First-principles data

[r2SCAN] Ag3 Cu3 Sn2 in Pmm2: cell volume per atom = 17 Å³ per atom
[GFN1-xTB (tight binding)] C3 Ge2 Si4 Zr1 in R3m, P = 9 GPa (remark: doubtful: this method may have relaxed the cell to another structure than the given one): DOS within ~0.2 eV of EF = 0.445 states/eV per atom